Computed values

LiPt2Be2 [I4/mmm], (105) surface | r²SCAN (remark: perhaps lowered by a distortion) | γ_surf: 0.64 J/m2